| Crystal | Case | Method | Remark | Result |
|---|---|---|---|---|
| Cu2O(100) with 5.6 bridging OH per nm² (a model of copper's native oxide) | reaction [C2H3O2]* + Ru(tmm)(CO)3 → [C2H3O2]Ru(tmm)(CO)2* + CO (Ru(tmm)(CO)3 = tricarbonyl(trimethylenemethane)ruthenium) at a full inhibitor layer of acetic acid (bound by AcOH + OH* → C2H3O2* + H2O; 5.6 per nm²), 1.43 nm² cell, gas at 10 Pa | transition-state theory on HSE06-D3(BJ)//r2SCAN+rVV10 | not checked against measurements; an unconfirmed saddle; with estimated vibrations | Arrhenius activation energy of the reaction from the adsorbed state (250 °C) 1.70 eV; log10 of the rate constant of the reaction from the adsorbed state in s⁻¹ (250 °C) -4.0; log10 of the reverse rate constant in s⁻¹ (250 °C) 7.8; log10 of the reaction probability per collision (250 °C) -18.4 |
| amorphous RuO$_2$ film on Ru(0001) bearing 3.8 OH/nm² (model of the native oxide on Ru) | reaction [C2H3O2]* + Hf(NMe2)4 → NMe2* + [C2H3O2]Hf(NMe2)3* (Hf(NMe2)4 = tetrakis(dimethylamido)hafnium) at a full inhibitor layer of acetic acid (bound by AcOH + OH* → C2H3O2* + H2O; 3.8 per nm²), cell footprint 1.57 nm², gas pressure set to 10 Pa | transition-state theory on rev-vdW-DF2//r2SCAN+rVV10 | not checked against measurements; from a constrained structure, not a true saddle; its electronic state is in doubt; one patch of a glass that a learned potential made; other bonds change too; with estimated vibrations | Arrhenius activation energy of the reaction from the adsorbed state (250 °C) 0.14 eV; log10 of the rate constant of the reaction from the adsorbed state in s⁻¹ (250 °C) 11.7; log10 of the reverse rate constant in s⁻¹ (250 °C) 9.0; log10 of the forward rate per site in s⁻¹, ignoring the reverse reaction (250 °C) 2.1 |
| β-Si$_3$N$_4$(0001) with surface group densities of 6.0 nm⁻² (OH) and 6.0 nm⁻² (NH) | reaction O-H* + HfI4 → O-HfI3* + HI, cell footprint 1.50 nm², gas pressure set to 10 Pa | transition-state theory on r2SCAN+rVV10 | this method missed its lab check on sticking probabilities; a lower path may exist; includes a surface proton's move; the slab has a lower form | Arrhenius activation energy of the reaction from the adsorbed state (250 °C) 1.53 eV; log10 of the prefactor of the reaction from the adsorbed state in s⁻¹ (250 °C) 13.4; log10 of the rate constant of the reaction from the adsorbed state in s⁻¹ (250 °C) -1.4 |
| methylated amorphous SiO2 (a model of SiOCH), with 2.8 Si-CH3 and 1.4 OH per nm², carrying the product of O-H* + RuCpEt(CO)2 → O-RuEt(CO)2* + CpH | reaction RuEt(CO)2* + H2 → RuH(CO)2* + C2H6, cell footprint 1.45 nm², gas pressure set to 10 Pa | transition-state theory on HSE06-D3(BJ)//r2SCAN+rVV10 | not checked against measurements; one patch of a glass that a learned potential made; the adsorbed molecule has a nearly broken bond; the slab may have a lower form | Arrhenius activation energy of the reaction from the adsorbed state (250 °C) 0.11 eV; log10 of the rate constant of the reaction from the adsorbed state in s⁻¹ (250 °C) 11.4 |
| amorphous HfO$_2$ surface bearing 6.7 OH groups per nm² | reaction C2H5O* + H2 → EtOH + H* at a full inhibitor layer of ethanol (bound by EtOH + OH* → C2H5O* + H2O; 5.9 per nm²), cell footprint 1.19 nm², gas pressure set to 10 Pa | transition-state theory on HSE06-D3(BJ)//r2SCAN+rVV10 | r2SCAN+rVV10 missed its lab check on layers' densities and losses; one patch of a glass that a learned potential made; the reference surface relaxed to a lower form | Arrhenius activation energy of the reaction from the adsorbed state (250 °C) 1.14 eV; log10 of the rate constant of the reaction from the adsorbed state in s⁻¹ (250 °C) 0.7; log10 of the reverse rate constant in s⁻¹ (250 °C) 11.9; Arrhenius activation energy of desorption of the gaseous product (250 °C) 0.53 eV; log10 of the rate constant of desorption of the gaseous product in s⁻¹ (250 °C) 12.2; log10 of the reaction probability per collision (250 °C) -13.2 |
| amorphous Al2O3 with 7.2 OH per nm² | reaction O-H* + MoO2Br2 → O-MoO2Br* + HBr at a full inhibitor layer of acetylacetone (enol) (bound by Hacac + OH* → C5H7O2* + H2O; 3.6 per nm²), less one molecule per cell,, 1.11 nm² cell, gas at 10 Pa | transition-state theory on ωB97M-V//r2SCAN+rVV10 | not checked against measurements; an unconfirmed saddle; one patch of a glass that a learned potential made; the slab has a lower form; with estimated vibrations | Arrhenius activation energy of the reaction from the adsorbed state (400 °C) 0.53 eV; log10 of the rate constant of the reaction from the adsorbed state in s⁻¹ (400 °C) 9.3; log10 of the reverse rate constant in s⁻¹ (400 °C) 11.9; log10 of the reaction probability per collision (400 °C) -0.1 |
| clean Ru(0001) | reaction [CH3S]* + HfCl4 → Cl* + [CH3S]HfCl3 at a full inhibitor layer of methanethiol (bound by MeSH → CH3S* + ½ H2; 6.3 per nm²), cell footprint 1.57 nm², gas pressure set to 10 Pa | transition-state theory on optB88-vdW//r2SCAN+rVV10 | not checked against measurements; a higher saddle may lie on the way; from a constrained structure, not a true saddle; with estimated vibrations | Arrhenius activation energy of the reaction from the adsorbed state (250 °C) 0.68 eV; log10 of the rate constant of the reaction from the adsorbed state in s⁻¹ (250 °C) 6.6; log10 of the reaction probability per collision (250 °C) -10.9 |
| amorphous TiO2 with 4.1 OH per nm² | reaction [C4H9O3P]H* + MoCl5 → [C4H9O3P]MoCl4* + HCl at a full inhibitor layer of butylphosphonic acid (bound by BuPO3H2 + OH* → PC4H10O3* + H2O; 3.4 per nm²), 1.46 nm² cell, gas at 10 Pa | transition-state theory on HSE06-D3(BJ)//r2SCAN+rVV10 | not checked against measurements; from a constrained structure, not a true saddle; one patch of a glass that a learned potential made; the products lie above the transition state; with estimated vibrations | Arrhenius activation energy of the reaction from the adsorbed state (400 °C) 0.55 eV; log10 of the rate constant of the reaction from the adsorbed state in s⁻¹ (400 °C) 7.1; log10 of the reaction probability per collision (400 °C) -4.1 |
| clean Mo(110) | reaction C5HF6O2* + H2 → Hhfac + H* at a full inhibitor layer of hexafluoroacetylacetone (enol) (bound by Hhfac → C5HO2F6* + ½ H2; 2.6 per nm²), cell footprint 1.54 nm², gas pressure set to 10 Pa | transition-state theory on r2SCAN+rVV10 | this method missed its lab check on layers' densities and losses | Arrhenius activation energy of the reaction from the adsorbed state (250 °C) 1.26 eV; log10 of the prefactor of the reaction from the adsorbed state in s⁻¹ (250 °C) 12.3; log10 of the rate constant of the reaction from the adsorbed state in s⁻¹ (250 °C) 0.2; log10 of the reverse rate constant in s⁻¹ (250 °C) 4.6; Arrhenius activation energy of desorption of the gaseous product (250 °C) 3.23 eV; log10 of the prefactor of desorption of the gaseous product in s⁻¹ (250 °C) 21.0 |
| clean W(110) | reaction Hf(OiPr)4 → Hf(OiPr)3* + OiPr* (Hf(OiPr)4 = tetraisopropoxohafnium) at a full inhibitor layer of butanethiol (bound by BuSH → C4H9* + S* + ½ H2; 2.7 per nm²), cell footprint 1.48 nm², gas pressure set to 10 Pa | transition-state theory on r2SCAN+rVV10 | not checked against measurements; an unconfirmed saddle; the inhibitors move aside, over an unknown barrier; with estimated vibrations | Arrhenius activation energy of the reaction from the adsorbed state (250 °C) 1.07 eV; log10 of the prefactor of the reaction from the adsorbed state in s⁻¹ (250 °C) 10.3; log10 of the rate constant of the reaction from the adsorbed state in s⁻¹ (250 °C) 0.0; log10 of the reverse rate constant in s⁻¹ (250 °C) 1.4; log10 of the forward rate per site in s⁻¹, ignoring the reverse reaction (250 °C) -7.3 |
| amorphous Ta$_2$O$_5$ surface bearing 4.7 OH groups per nm² | reaction O-[C3H9Si]* + MoO2Cl2 → O-MoOCl2(O[C3H9Si])* at a full inhibitor layer of (dimethylamino)trimethylsilane (bound by SiMe3(NMe2) + H* → SiC3H9* + C2H7N; 3.9 per nm²), cell footprint 1.27 nm², gas pressure set to 10 Pa | transition-state theory on rev-vdW-DF2//r2SCAN+rVV10 | not checked against measurements; one patch of a glass that a learned potential made; the slab has a lower form; with estimated vibrations | Arrhenius activation energy of the reaction from the adsorbed state (400 °C) 2.36 eV; log10 of the rate constant of the reaction from the adsorbed state in s⁻¹ (400 °C) -6.9; log10 of the reverse rate constant in s⁻¹ (400 °C) 1.6; log10 of the forward rate per site in s⁻¹, ignoring the reverse reaction (400 °C) -17.6 |
| model of the native oxide film on cobalt, wurtzite CoO(0001) with bridging OH at a surface density of 5.7 nm⁻² | reaction Ru(tmm)(CO)3 → C7H5O3Ru* + H* (by C-H scission, and then H2O leaves to the gas, taking the surface's OH with it; Ru(tmm)(CO)3 = tricarbonyl(trimethylenemethane)ruthenium), cell footprint 1.40 nm², gas pressure set to 10 Pa | transition-state theory on rev-vdW-DF2//r2SCAN+rVV10 | this method missed its lab check on sticking probabilities; a lower path may exist; this method nearly closes the oxide's gap; with estimated vibrations | Arrhenius activation energy of the reaction from the adsorbed state (250 °C) 0.69 eV; log10 of the rate constant of the reaction from the adsorbed state in s⁻¹ (250 °C) 5.8; log10 of the reverse rate constant in s⁻¹ (250 °C) 8.5; log10 of the reaction probability per collision (250 °C) -9.9 |
| Ge(100)-(2×1), with one H on each dimer atom | reaction Ge-H* + Ge2H6 → Ge-GeH2(GeH3)* + H2, 1.28 nm² cell, gas at 10 Pa | transition-state theory on HSE06-D3(BJ)//r2SCAN+rVV10 | r2SCAN+rVV10 missed its lab check on sticking probabilities; a lower path may exist | Arrhenius activation energy of the reaction from the adsorbed state (250 °C) 1.73 eV; log10 of the rate constant of the reaction from the adsorbed state in s⁻¹ (250 °C) -4.4; log10 of the reverse rate constant in s⁻¹ (250 °C) -10.7; log10 of the reaction probability per collision (250 °C) -15.7 |
| clean Cu(111) | reaction SiMe2(NMe2)2 → C6H17N2Si* + H* (by C-H scission; SiMe2(NMe2)2 = bis(dimethylamino)dimethylsilane), cell footprint 0.88 nm², gas pressure set to 10 Pa | transition-state theory on rev-vdW-DF2//r2SCAN+rVV10 | this method missed its lab check on sticking probabilities | Arrhenius activation energy of the reaction from the adsorbed state (250 °C) 0.79 eV; log10 of the rate constant of the reaction from the adsorbed state in s⁻¹ (250 °C) 7.3; log10 of the reverse rate constant in s⁻¹ (250 °C) 11.8; log10 of the reaction probability per collision (250 °C) -5.9 |
| bare TiN(100) | reaction RuCp2 → C10H9Ru* + H* (by C-H scission, with the H going to the surface's N; RuCp2 = bis(cyclopentadienyl)ruthenium) at a full inhibitor layer of pyridine (bound by pyridine → C5H4N* + ½ H2; 4.5 per nm²), 1.78 nm² cell, gas at 10 Pa | transition-state theory on rev-vdW-DF2//r2SCAN+rVV10 | not checked against measurements; from a constrained structure, not a true saddle; with estimated vibrations | Arrhenius activation energy of the reaction from the adsorbed state (250 °C) 4.04 eV; log10 of the rate constant of the reaction from the adsorbed state in s⁻¹ (250 °C) -26.2; log10 of the reaction probability per collision (250 °C) -38.4 |
| W native oxide, modeled as a-WO$_3$ with 4.1 OH/nm² | reaction O-H* + Ru(C6H6)(chd) → O-Ru(C6H6)(chd·H)* (Ru(C6H6)(chd) = (benzene)(1,3-cyclohexadiene)ruthenium), cell footprint 1.46 nm², gas pressure set to 10 Pa | transition-state theory on rev-vdW-DF2//r2SCAN+rVV10 | this method missed its lab check on sticking probabilities; a lower path may exist; one patch of a glass that a learned potential made; the saddle may be that of another motion | Arrhenius activation energy of the reaction from the adsorbed state (250 °C) 0.22 eV; log10 of the rate constant of the reaction from the adsorbed state in s⁻¹ (250 °C) 10.6; log10 of the reverse rate constant in s⁻¹ (250 °C) 11.2; log10 of the forward rate per site in s⁻¹, ignoring the reverse reaction (250 °C) 3.5 |